* amorphous SiO$_2$ bearing 4.1 silicon-bound CH$_3$ groups per square nanometer, surface O atom (bonded to Si, and to Ga of the adsorbate; 0.5 Å below the adsorbate-free surface's top heavy atom) beside reacted GaMe3 (split into C2H6Ga (on O) and CH3 (on Si)), surface coverage 0.69 nm⁻²: HSE06 ΔSCF on r2SCAN+rVV10 geometries (remark: its lab check passed, but had no case like this; one small patch, and a learned potential made the glass; other products may be lower) BE(O 1s) relative to E$_{vac}$ of the surface prior to adsorption (single-line experimental calibration) 535.92 eV, ΔBE(O 1s) vs. the substrate peak -1.36 eV